Simulation summary

- In5Os(BO3)6 [P-3, No. 147]: DFT (r2SCAN) (remark: the magnetic order is undecided) magnetic moment 0.0 μB per atom